Calculated properties

Q: What does HSE give for As on O's site in bixbyite In2O3 (Ia-3) (charge +2, spin 1/2, about C1 symmetry, nucleus: As with 1 O at 1.79 Å and 3 In at 2.43 to 2.76 Å, part of the defect and with the most spin) (remark: this charge is never the stable one; the isotropic part lacks core polarization; in a test radical the isotropic part was over 25% off the all-electron value)?
A: The ⁷⁵As isotropic hyperfine coupling constant a_iso is -39.9 MHz and the ⁷⁵As anisotropic HFCC (A∥ − A_iso)/2 is 225 MHz.

Task: estimate the transition-state theory on RPBE//r²SCAN+rVV10 result for the reaction SbH* → Sb* + H* (decomposition of an adsorbed fragment; the group's H moves to a surface Ge atom that is bonded to its site) bridging neighbouring atoms of two dimers in one row (Ge and Ge) on otherwise clean Si(001)-2×1, with its top layer of Ge (2.36 nm² cell) (remark: r2SCAN+rVV10 missed its lab check on barriers; a state with two lone dangling bonds may have a lower, spin-polarized form).
Answer: decimal log of the per-second rate constant for surmounting the reaction barrier at 400 °C 9.0, decimal log of the per-second rate constant for surmounting the reaction barrier at 600 °C 9.9, decimal log of the per-second rate constant for surmounting the reaction barrier at 800 °C 10.4 and decimal log of the per-second rate constant for surmounting the reaction barrier at 1000 °C 10.8

Q: What does LAK on r²SCAN geometries give for a Zn atom (bonded to 4 O; 3.94 Å from the defect) at an O vacancy with one H 2.8 Å away (charge -1; as H on metal; the missing O was bonded to 1 Ga and 2 Zn; the metals nearest to the vacant site are Zn at 1.5 Å, Ga at 1.6 Å, Zn at 1.9 Å, Zn at 3.2 Å and Zn at 3.5 Å) in a-Ga-Zn-O (cation ratio Ga:Zn = 1:5) (remark: such values missed their lab check; a learned potential made the glass; metals trap two of the electrons, and in HSE06 such forms are almost never as stable as charge +1; the sign means little, as η is near 1)?
A: The ⁶⁷Zn NQCC (C_Q) is 21.4 MHz.

Q: What does r²SCAN+rVV10 on rescaled r²SCAN geometries give for S trapped at a vacancy of Ti in TiAlN2 (I41/amd) (S next to 2 N, one Al atom moved from its own site to a site of Ti, including the vacancy's formation, S taken from H2S with release of H2, removed Ti referred to the pure element) (remark: not checked against measurements)?
A: The solution energy E_sol excluding zero-point energy is 7.17 eV and the ZPE-corrected solution energy (ZPE from r2SCAN) is 7.11 eV.

Task: estimate the r²SCAN with semicore states result for a Zn atom (bonded to 5 O at 1.92 to 2.39 Å) in non-crystalline In–Ga–Zn oxide with [In]:[Ga]:[Zn] = 2:3:1 (melt-quench model no. 4, without defects) (remark: such values missed their lab check; a learned potential made the glass).
Answer: ⁶⁷Zn NQCC (C_Q) 21.8 MHz

Q: What does PBEsol on r²SCAN geometries give for Be at the N position (Be(N)) in hexagonal N1 V1 (P-6m2, No. 187) (remark: not checked against measurements; a structure wasn't relaxed in its final electronic state)?
A: The solution energy of Be relative to bulk Be and N2 is 6.69 eV.

Task: estimate the r²SCAN result for Ru in the Σ5 (001) twist grain boundary of FCC Ir (1 solute atom per 0.74 nm²) (remark: this method missed its lab check).
Answer: energy change on moving the solute from a substitutional site in bulk Ir to the most stable segregation site -0.05 eV

Q: What does r²SCAN give for oxygen vacancy near the Al2O3/Si(001) interface (2.8 Å into the amorphous Al2O3 from interface 1, the upper (001) face of Si against Al2O3, total charge +1, reaction: H in the O vacancy → the vacancy + H on a nearby anion) (remark: one path at one site in one model; only H's modes are counted; not checked against measurements)?
A: The ΔZPE of the forward barrier for H is -0.067 eV, the ZPE correction to the forward barrier (D) is -0.047 eV, the zero-point correction to the reverse barrier with hydrogen is -0.148 eV, the zero-point vibrational energy correction to the reverse activation barrier, deuterium isotope is -0.105 eV, the zero-point energy contribution to ΔE of reaction, with hydrogen is 0.081 eV and the zero-point energy contribution to ΔE of reaction, with deuterium is 0.057 eV.

Q: What does r²SCAN+rVV10 on rev-vdW-DF2 geometries give for an ordered monolayer of the carboxylic acid C5H10O2 (R-COOH → RCOO* + ½ H2, R = butyl) on pristine Ni(111) (coverage 3.85 molecules nm⁻², 1 per surface cell) (remark: not checked against measurements)?
A: The SAM formation energy per molecule vs the unfunctionalized surface and gas-phase precursor (negative if exothermic) is -1.47 eV and the work function of the bare surface is 5.01 eV.

Q: What does r²SCAN ΔSCF give for an O atom (bonded to 1 Si at 1.65 Å, 1 Zr at 2.11 Å and 1 Hf at 2.12 Å; bonded to the added Si; 3.8 Å into the orthorhombic Hf0.5Zr0.5O2 from the electrode's outer plane that the polarization points away from) at Si on Zr's site (3.2 Å into the orthorhombic Hf0.5Zr0.5O2 from the electrode's outer plane that the polarization points away from) in a stack of TiN(111)–orthorhombic Hf0.5Zr0.5O2–TiN(111) sandwich structure with its oxygen content raised by 5.6 atoms/nm² (remark: atoms' shifts narrowly missed their lab check; one small model of the interface; the oxide has a head-to-head domain wall; the oxide's binding energies are probably too high)?
A: The Fermi-level-referenced O 1s binding energy (calibrated with one measured line) is 532.24 eV.

Task: estimate the r²SCAN with half a core hole result for an O atom (neighbours Ga at 1.89 Å (which has 4 O), In at 2.25 Å (6 O), In at 2.26 Å (6 O), In at 2.36 Å (6 O)) in a-In-Ga-O (cation ratio In:Ga = 2:1) (pristine, quenched model 8, 1 eV broadening, energies calibrated against the measured ZnO peak) (remark: such values missed their lab check; a learned potential made the glass).
Answer: oxygen K-edge photoabsorption onset (defined by σ reaching 0.25 Mb) 532.16 eV, center of gravity of the O K-edge absorption from 528 to 548 eV 538.13 eV, O K-edge NEXAFS peak position (1st of 2) 534.4 eV and O K-edge photoabsorption peak location (no. 2 of 2) 538.2 eV

Q: What does HSE give for C on N's site next to C on N's site in BN (F-43m) (charge -1, spin 1/2, about C2v symmetry, nucleus: N with 4 B at 1.56 to 1.59 Å, 2.58 Å from the atom with the most spin, mean of 2 alike)?
A: The l = 1 component of the spin population in the atom's PAW sphere is 0.025 electrons.

Q: What does r²SCAN + Landauer transport give for P at the Σ = 9 (114)[1-10] symmetric tilt grain boundary in fcc Rh (solute in place of Rh, solute density per area 0.82 nm⁻²) (remark: this method missed its lab check on pure metals' clean boundaries; may not be converged)?
A: The excess specific resistance relative to the clean boundary is 0.044 fΩ m², the RA is 0.454 fΩ m², the average electron reflection coefficient is 51.9 % and the Landauer conductance per unit cross-sectional area is 1.142 ×10¹⁵ S/m².

Q: What does TASK give for C_i near the SiO2/4H-SiC(1-100) interface (d = 0.6 Å from interface 2 (a-SiO2 side), C_1O_1 neighbour shell at q = +2, C_1Si_2 at q = -2) (remark: one site in one model; shallow levels aren't counted)?
A: The lowest-formation-energy charge state with the Fermi level at the valence band edge of 4H-SiC is 2 e and the thermodynamically stable charge state with the Fermi level at the 4H-SiC CBM is -1 e.

Task: estimate the r²SCAN+rVV10 result for one N2 molecule in vitreous Ta3N5 (most stable location in one simulation box, center-to-nearest-atom distance in undisturbed glass: 2.44 Å, shortest contact: N···Ta 2.23 Å) (remark: not checked against measurements; a learned potential made the glass; bonds of the glass change; for the intact gas, which may also react with the glass).
Answer: solution energy (relative to the free gas, negative if bound) 1.66 eV and ZPE correction to E_sol 0.08 eV

Task: estimate the harmonic transition-state theory on optB88-vdW//rev-vdW-DF2 result for the elementary step Ti(N(CH3)2)Cl2* → TiCl2* + N(CH3)2* over Si–Ti-terminated Ti5Si3(0001) (remark: the same calculation in rev-vdW-DF2 missed its lab check on barriers; the program warned about an electronic state).
Answer: base-10 logarithm of the forward reaction rate constant in s⁻¹ at 200 °C 6.4, base-10 logarithm of the forward reaction rate constant in s⁻¹ at 300 °C 7.5, base-10 logarithm of the forward reaction rate constant in s⁻¹ at 400 °C 8.2 and log10 of the reverse rate constant in s⁻¹ at 300 °C, per site at unit coverages 8.8

Task: estimate the r²SCAN+rVV10 result for the band of the O-H stretch of OH bonded to Hf and Si (one mode per cell) at the reacting site before the step O-HfCl2(OH)* + H2O → O-HfCl(OH)2* + HCl (earlier: HfCl4 binds at O-H and loses Cl as HCl, then H2O replaces the grafted group's Cl with OH, releasing HCl) on low-cristobalite SiO2(101) (single-silanol coverage: 4.9 nm⁻²) (1.6 nm² supercell).
Answer: mean internuclear distance r of the bonds taking part in the stretch 0.969 Å and Cartesian force constant of the bonded pair projected onto the bond axis 46.4 eV/Å²

Q: What does r²SCAN-D4/SMD//B3LYP-D4 give for the process H2O + Si(OH)3(Si(GeH3)3) → Si(OH)4 + SiH(GeH3)3 in the aqueous phase (1 mol dm⁻³ in pure water, undissociated forms, no explicit solvent) (remark: checked against only a few measurements)?
A: The change in Gibbs energy on reaction at 25 °C is -110.2 kJ/mol.

Q: What does HSE give for Ga at the Hf position paired with Y at the Zr position (Ga(Hf)–Y(Zr)) in Hf1 O4 Zr1 (Pc, No. 7) (polar orthorhombic phase, Hf and Zr in alternate (001) planes, charge -1, spin 1/2, about C1 symmetry, nucleus: Hf with 7 O at 2.03 to 2.29 Å, 2.29 Å from the atom with the most spin) (remark: this charge is never the stable one; the isotropic part lacks core polarization)?
A: The isotropic hyperfine coupling constant of ¹⁷⁷Hf is -15.2 MHz and the dipolar ¹⁷⁷Hf hyperfine coupling constant T (A∥ = a_iso + 2T) is -0.55 MHz.

Q: What does DD-PBE0 on HSE06 geometries give for Fe on Si's site in 3C-SiC (F-43m) (3C polytype, charge 0, spin 2, about C3v symmetry) (remark: may be spin-contaminated)?
A: The total spin population on the C atoms is 0.33 electrons, the total spin population on the Fe atoms is 3.42 electrons and the total spin population on the Si atoms is 0.24 electrons.

Task: estimate the r²SCAN+rVV10 result for an orthorhombic (Pca2_1) Hf0.5Zr0.5O2(001) ferroelectric capacitor with Ti-terminated TiN(111) electrodes at zero bias (8 cation planes thick, ordered alloy, rock-salt TiN strained to fit the film, single domain, polarization counted from cubic fluorite, with Si in place of all the outermost cations at its top interface, polarized away from the top interface) (remark: not checked against measurements; an interface reacted; the film became distorted at an interface).
Answer: normal component of the zero-field polarization for the geometry of the film's central layers, measured from centrosymmetric cubic fluorite 43.3 μC/cm2, electric flux density D at mid-thickness of the film 40.0 μC/cm2 and εzz at the film center (relative to bulk at the same in-plane lattice) 0.3 %

Task: estimate the rev-vdW-DF2 result for NO adsorbed on Ru(0001) precovered with 2.5 acac per nm² (1.59 nm² cell, acac: acetylacetonate).
Answer: Bader charge on the adsorbate (net) -0.70 e, adsorption-induced work function shift Δφ 0.16 eV and highest unscaled harmonic adsorbate frequency ω_max 1365 cm^-1

Q: What does ωB97M-V//r²SCAN+rVV10 give for the reaction AlCl3* + N2H4(g) → AlCl3(N2H4)* at a top Al atom (originally bonded to 3 O) on clean α-Al2O3(0001) (surface unit cell of 1.37 nm²) (remark: not checked against measurements; a state may be metastable)?
A: The ΔE of ligand uptake is 1.01 eV.

Q: What does r²SCAN give for an isolated [100] nanowire with a diameter of 0.63 nm, made of tetragonal Al3 Os2 (I4/mmm, No. 139) (7 atoms/cell, cell formula Al4Os3, 300 K, I ∥ wire axis) (remark: not checked against measurements; magnetic here, unlike the bulk, perhaps spuriously; functionals differ widely on its moments; another spin state competes)?
A: The ballistic Landauer conductance is 2.14 G₀, the area-specific ballistic conductance G_bal/A is 0.539 ×10¹⁵ S/m², the ratio of ballistic conductance per cross-sectional area to that of the bulk is 1.01, the conductivity relative to bulk at the same constant relaxation time is 0.550 and the relative contribution of the majority spin channel to the total ballistic conductance is 51 %.

Task: estimate the ωB97X-D3(BJ) result for the transition state for the gas-phase protolysis reaction WF6 + CH3CH2OH → W(CH3CH2O)F5 + HF (reaction path with 2S+1 = 1).
Answer: length of the forming H–F bond 1.08 Å and Mayer bond order of the forming H-F bond 0.60

Task: estimate the r²SCAN+rVV10 result for the Bi cluster of 3 atoms on β-Si3N4(10-10) carrying 4.5 NH2/nm² and 4.5 NH/nm² (lowest-energy 3D or upright configuration).
Answer: shortest Bi-Bi distance in the cluster 2.92 Å, shortest distance to a surface N atom 2.46 Å, Bader charge transfer from the cluster to the support (positive when the cluster loses electrons) -0.06 e, ms of the cluster (Hirshfeld, net) 0.9 μ_B and E_adh (vs. isolated cluster at its as-adsorbed geometry, positive if bound) 1.19 eV

Q: What does r²SCAN give for an O atom (bonded to 3 Ga; 1.93 Å from the defect) at an O vacancy (charge +2; the missing O was bonded to 3 Ga; nearest metals Ga at 1.8 Å, Ga at 2.1 Å, Ga at 2.4 Å, Ga at 2.8 Å and Ga at 3.3 Å) in amorphous-phase Ga2O3 (remark: not checked against measurements; a learned potential made the glass; the structure isn't a minimum in HSE06; includes a lasting rearrangement of the glass; without the cell's charged background, about 0.2 eV higher per unit of positive charge; with the core hole its sign may differ)?
A: The initial-state O 1s core-level shift (CLS) from the mean O binding energy in the defect-free film is 0.20 eV and the O 1s binding energy shift in the initial-state approximation, relative to the same atom without the defect is 0.16 eV.

Q: What does a mean-field microkinetic model on optB88-vdW//rev-vdW-DF2 (worse than guessing on published processes) give for thermal ALD of CuAl on Al/Cu-terminated η2-CuAl(001) (axes b < c < a) from [Cu(Me-amd)]2, then Al(CH3)3 (doses: 10 Pa for 2 s then 100 Pa for 10 s, with 5 s purges, Me-amd: N,N'-dimethylacetamidinate) (remark: this model missed its lab check; growth from the precursor alone may be false; the precursor already loosens a ligand as it lands; the model has no sink for the precursor's carbon, so any that stays limits growth; saturation is unsure, as dense layers rebuild the surface; no growth of CuAl, with solid C favoured; that may be false, as this functional puts deposition too far uphill)?
A: The net Al growth per cycle at 100 °C is 0.00 atoms/nm² and the net Cu growth per cycle at 100 °C is 0.00 atoms/nm².

Task: estimate the HSE result for Mn at the Ga position paired with an interstitial F atom (Mn(Ga)–F(i)) in Ga1 N1 (charge -1, spin 2, about Cs symmetry, nucleus: Mn with 1 F at 1.82 Å and 4 N at 1.95 to 2.08 Å, part of the defect and with the most spin).
Answer: Voronoi atomic spin population ρ 3.782 electrons, atomic s spin population ρs (PAW sphere) 0.025 electrons, l = 1 component of the spin population in the atom's PAW sphere 0.056 electrons and d contribution to the site's PAW-sphere spin magnetisation 3.627 electrons

Q: What does r²SCAN give for a single interstitial Mo atom in a-Ge2As3Se5 (q = 0 e, averaged over the simulation cells) (remark: a learned potential made the glass; the guest binds to a flaw of the glass in some cells)?
A: The QTAIM charge of Mo at the start of migration is 1.11 e, the total spin moment at the initial state (IS) of the hop is 1 μ_B, the closest-atom distance from Mo at the starting site for migration is 2.51 Å and the glass strain energy at the initial minimum of the migration path is 3.59 eV.

Task: estimate the RPBE on rescaled r²SCAN geometries result for a single C atom inserted into amorphous Ru72B28 (one cell, ground-state site, nearest neighbors Ru at 1.96, 2.02, 2.03, 2.06, 2.26 and 2.37 Å, without ZPE correction) (remark: not checked against measurements; a site's energy may be too low, if the glass itself settled; a most stable site has a host atom moved to another place, and a lower one may have been missed; a learned potential made the glass).
Answer: solution energy at the most stable site per atom, relative to diamond 0.15 eV

Q: What does ωB97M-V/SMD//B3LYP-D4 with 12 explicit outer waters plus a DLPNO-CCSD(T) correction found without them give for [TaF(OH)5]⁻ + HF = [TaOF2(OH)2(H2O)]⁻ + H2O (aqueous) (remark: not checked against measurements, and ωB97M-V/SMD's mean absolute error on binding constants is 2.5 log units)?
A: The common logarithm of the reaction equilibrium constant at 25 °C is 12.4.